Crystal  Symmetry  Case  Theory  Computed electronic band gap [eV]  experiment
SnCuRuSc  F-43m, no. 216  same cell size and shape as ScCoCuSn  HSE06  0.00  -
AuBaN  C2/c, no. 15  -  HSE12s  0.79  -
C16H6S6  C2/c  at 3 GPa  HSE06+D3(BJ)  1.80  -
BiSn2Ni3  Cmcm, no. 63  -  HSE06  0.00  -
ZnZrMg  P4/nmm, no. 129  -  r2SCAN  0.00  -
NbAg3  P4/nmm  -1.5% uniaxial strain along [001], other dimensions held  LDA  0.00  -
NbPb2N3  C2/c, no. 15  -  HSE03  1.81  -
CdHg3Te4  R3m  -  HSE06  0.18  -
PtNiF6  R-3, no. 148  -  LDA  0.72  -
Mo2TiS6  Cm, no. 8  (100) plane strained biaxially by +2%, remaining dimensions unchanged  rev-vdW-DF2  0.00  -
InSbCl6  C2/m  -  TASK  2.32  -
chromium hexafluoride  R-3, no. 148  at 6 GPa  mBEEF  1.83  -
C7BrF4N  Pna21  at 2 GPa  r2SCAN+D3(BJ)  3.26  -
Au2GeSe3  Cmc2_1, no. 36  (100) biaxial strain, ε = -0.75%  HSE06+D3(BJ)  1.53  -
ordered In0.125Ga0.875Te0.25Se0.75  P3m1, no. 156  at 2 GPa  r2SCAN+D3(BJ)  0.32  -
GaSc3O  Pm-3m, no. 221  -  BEEF-vdW  0.00  -
LuTi2Ir2  I4/mmm  -  GAM  0.00  -
zinc aluminate spinel  Fd-3m, no. 227  -  WC  3.98  -
ordered Ge0.5Si3.5C  Imm2, no. 44  at 3 GPa  HSE06  0.00  -
ordered CdS0.25Te0.75  R3m, no. 160  -  HSE06  1.12  -
C4H5N3O5  P-1  -1.2% biaxial strain in the (001) plane  DSH  5.35  -
anorpiment (arsenic trisulfide)  -  at 2 GPa  r2SCAN  1.83  As2S3 (amorphous) at ambient pressure: optical gap = 2.32 eV (298 K, Tauc gap)
GaCr  Fd-3m, no. 227  -  HSE06  0.00  -
MoH3F3  R3m  at 12 GPa  HSE06+D3  4.40  -